SiO2 in Ima2, -2% uniaxial strain along [100]; DFT-PBEsol; calculated energy band gap 5.7 eV [experiment: unstrained SiO2 (phase not stated): band gap = 9.0 eV (300 K)]
Cd6SSe5 in R3; PBE0; calculated energy band gap 2.4 eV
Pd2V2GeSi3 in Pm; r2SCAN+rVV10; calculated energy band gap 0.0 eV
ordered Sn0.25Si0.25Ge0.5 in Pmm2, under 3 GPa pressure; DFT-PBE; calculated energy band gap 0.0 eV
Cs2SnBr3I3 in Fmm2, biaxially strained by +1.5% in the (001) plane; PBE+D3(BJ); calculated energy band gap 0.6 eV [experiment: unstrained Cs2SnBr3I3 (cubic, Fm-3m): band gap = 1.43 eV]
indium aluminum phosphide (In5AlP6) in P-4m2, under 6 GPa pressure; GLLB-SC; calculated energy band gap 2.3 eV
lead titanium niobium oxide (Pb2TiNbO6) in P4/mmm, under 2.5 GPa pressure; r2SCAN+rVV10; calculated energy band gap 0.0 eV
bismuth scandium aluminum oxide (BiScAl2O6) in P21/c; PBE0+D3(BJ); calculated energy band gap 3.7 eV